Task: estimate the r²SCAN result for KAuH₂S₂ (space group Pm).
Answer: average nearest-neighbor distance at the 16-coordinate K site 3.401 Å